DFT results

B2NAs (P3m1)
functional: DFT (r2SCAN)
density of states within about 0.2 eV of the Fermi energy: 0.158 states/eV per atom